W3MoS5Te3 (space group P3m1), neutral missing sulfur atom (site 1 of 5), periodic cell with 36 atoms
functional: HISS
calculated energy separation between the highest filled and lowest empty states: 0.019 eV

Sr2HfTe4 (space group Pbam), (010) facet, 19.7 Å thick
functional: r²SCAN
valence band maximum below the vacuum level: 4.5 eV

vanadium trioxide (space group C2/m), (100) facet, 19.9 Å thick
functional: BLYP
D(E) averaged from about 0.2 eV below to about 0.2 eV above EF: 0.606 states/eV per atom

La4GaSb (space group C2/c), neutral missing gallium atom, periodic cell with 24 atoms
functional: r²SCAN
avg. 1NN radial relaxation around the defect (+ outward, − inward): 0.010 Å
maximum host-atom displacement: 0.179 Å

LuZn12 (space group C2/m)
functional: r²SCAN
D(E) averaged from about 0.4 eV below to about 0.4 eV above EF: 0.203 states/eV per atom

V2ZnN (space group R-3m), neutral missing nitrogen atom, periodic cell with 28 atoms
functional: HSE12s
D(E) averaged from about 0.4 eV below to about 0.4 eV above EF: 0.409 states/eV per atom

Sc3Ir2Co (space group P-3m1), neutral missing iridium atom (site 1 of 3), relative to the pure elements, supercell of 36 atoms
functional: r2SCAN+rVV10
remark: doubtful: it includes the strain energy of another functional's geometry
ΔEf: 3.6 eV

ZnGeO3 (space group Pnma), Pd substituting for Ge, 1 in 8
functional: HSE
calculated largest Eg near the Fermi energy: 3.485 eV
calculated energy separation between the highest filled and lowest empty states: 3.485 eV

RuCo2Ni (space group P-6m2), (11-20) surface, 6.4 Å film
functional: HSE
remark: doubtful: the cells may be in different spin or electronic states, so their differences needn't come from the stated change
D(E) averaged from about 0.2 eV below to about 0.2 eV above EF: 0.282 states/eV per atom
spin polarization P close to the Fermi level: -3.70 %

MgZrCu4 (space group F-43m)
functional: HSE
D(E) averaged from about 0.4 eV below to about 0.4 eV above EF: 0.362 states/eV per atom

CaPdCd (space group Pnma), neutral missing calcium atom, periodic cell with 24 atoms
functional: DFT-LDA
D(E) averaged from about 0.4 eV below to about 0.4 eV above EF: 0.398 states/eV per atom

Pd4Ag (space group R-3m), neutral missing silver atom, 35-atom host supercell, Pd-rich regime
functional: HSE
remark: doubtful: it includes the strain energy of another functional's geometry
ΔEf: 1.0 eV

GaBAs2 (space group P3m1), neutral missing arsenic atom (next to 1 B and 3 Ga), relative to the pure elements, supercell of 36 atoms
functional: r2SCAN+D4
ΔEf: 1.6 eV

Ni3Co (space group P63/mmc)
functional: GGA-PBEsol
bulk modulus B: 234 GPa

tau-Co20Al3B6, sulfur at the boron position, site fraction 1/6
functional: r²SCAN
D(E) averaged from about 0.4 eV below to about 0.4 eV above EF: 0.804 states/eV per atom
spin polarization P close to the Fermi level: -49.18 %
cell spin magnetic moment: 22.02 μ_B
largest atomic spin magnetic moment: 1.516 μ_B

CuZnBi (space group Cmcm), 2D slab, 1-layer
functional: HSE06+D3(BJ)
calculated energy gap: 0.0 eV

AuCuSn2 (space group P-3m1)
functional: PET-OMAD-S (machine-learned potential)
bulk modulus B: 83 GPa

Ba2ZnGa3Al4 (space group P-4m2), neutral missing aluminum atom (site 2 of 3), relative to the pure elements, supercell of 30 atoms
functional: r2SCAN+SOC
remark: doubtful: it includes the strain energy of another functional's geometry
ΔEf: 1.0 eV

Ta2V3Mo (space group R-3m)
functional: HSE
D(E) averaged from about 0.4 eV below to about 0.4 eV above EF: 0.404 states/eV per atom

La2Pd4As3Te (space group P-4m2), neutral antisite arsenic on the palladium sublattice (site 3 of 3), periodic cell with 30 atoms
functional: HSE
D(E) averaged from about 0.4 eV below to about 0.4 eV above EF: 0.351 states/eV per atom

Sr2Ag6Sn, (10-10) film, about 10 Å thick (on the ordered crystal's own axes), with Au for the outermost Ag
functional: r²SCAN
electron work function: 2.9 eV

Ta2RuCoSi2 (space group R-3m)
functional: r2SCAN+SOC
D(E) averaged from about 0.4 eV below to about 0.4 eV above EF: 0.634 states/eV per atom

SrIrGe3 (space group I4mm), (100) facet, 6.7 Å thick
functional: SevenNet-0 (machine-learned potential)
specific surface energy: 0.6 J/m2

Mg2Rh3Ge2 (space group R-3m)
functional: PET-MAD-S 1.6 (machine-learned potential)
c44: 57.50 GPa
isotropic Poisson ratio (VRH): 0.335
speed of sound (longitudinal, polycrystalline): 4.884 km/s
transverse sound velocity vt of the polycrystalline aggregate: 2.431 km/s
Debye temperature from elastic constants: 324.8 K

TiNbFe4 (space group F-43m), neutral antisite niobium on the titanium sublattice, periodic cell with 24 atoms
functional: PBEsol+DMFT
largest long-lived d-shell local moment in the paramagnetic state: 0.842 μ_B
largest instantaneous d-shell magnetic moment: 2.004 μ_B

SrMg2I6, 2D slab
functional: HSE12s
valence band maximum below the vacuum level: 7.3 eV

MgCd3Zn4O8 (space group Pm), Hg substituting for Cd (site 3 of 3), 1 in 6
functional: GGA-PBEsol
substitution energy E_sub: 1.6 eV

Hf3TaFe4 (space group P4/mmm), neutral missing hafnium atom (site 2 of 2), relative to the pure elements, supercell of 32 atoms
functional: GGA-PBEsol
ΔEf: 3.5 eV

Mn4FeNi5 (space group C2/m), neutral missing nickel atom (site 3 of 3), relative to the pure elements, supercell of 30 atoms
functional: GGA-PBEsol
ΔEf: 1.3 eV

SnSi3C (space group R3m), neutral Si vacancy (site 1 of 6), 40-atom cell, from the pure elements
functional: HSE
remark: doubtful: it includes the strain energy of another functional's geometry
ΔEf: 2.1 eV

molybdenum(IV) telluride (space group P-6m2), 2D slab, 2 monolayers
functional: PBEsol+DMFT
largest long-lived d-shell local moment in the paramagnetic state: 0.000 μ_B
largest instantaneous d-shell magnetic moment: 1.785 μ_B

MgSnGeO3 (space group Cm)
functional: r²SCAN
mass per unit volume: 4.610 g/cm3
mean distance to the closest neighbouring atom: 2.033 Å
unit-cell parameter a: 9.564 Å
b-axis lattice constant: 5.290 Å
cell length c: 8.084 Å
conventional unit cell angle β: 111.8 deg